MoHf6Sb2 in #189 was studied in r²SCAN (remark: metallic, and in good metals electrons carry most of the heat), where its bulk over shear modulus equals 2.95, its longitudinal sound speed equals 3.84 km/s, its transverse sound speed equals 1.86 km/s, its mean sound speed equals 2.09 km/s, its Debye temperature equals 224 K and its minimum lattice thermal conductivity equals 0.55 W/(m K).
C8H8CuN2O6 in P21/c was studied in r²SCAN+rVV10, where its distance to the next valence band of its spin equals 0.00 eV and its distance to the valence top of the other spin equals 0.12 eV.
Within r²SCAN, IrTaP3O12 in #1 is found to have a mean Bader basin volume (Ir) of 12.0 Å³, a mean Bader basin volume (Ta) of 8.9 Å³, a mean Bader basin volume (P) of 2.8 Å³ and a mean Bader basin volume (O) of 15.7 Å³.
Within r²SCAN, GaCuPd2Sc4 in #166 is found to have a permittivity at 633 nm (ε1) of -1.7 and a permittivity at 633 nm (ε2) of 7.9.
Within r²SCAN, MgGa2O4 in R3m is found to have a mean electron effective mass of 0.29 m_e.
Within r²SCAN+rVV10, PdLa2S3 in #15 is found to have a field gradient Vzz (La) of 7.74 ×10²¹ V/m², a field gradient's asymmetry (La) of 0.51, a quadrupole coupling size (La) of 38.6 MHz and a highest NQR line (La) of 8.04 MHz.
GaAg4Sc5 in #123 was studied in r²SCAN, where its elastic constant (C11) equals 116 GPa, its elastic constant (C12) equals 72.5 GPa, its elastic constant (C13) equals 75.9 GPa, its elastic constant (C33) equals 116 GPa, its elastic constant (C44) equals 53.5 GPa and its elastic constant (C66) equals 50.2 GPa.
YRu2Ga2C in P4/mmm was studied in r²SCAN, where its width of hyperbolic range equals 0.00 eV and its mean interband ε2 from 800 to 2500 nm equals 32.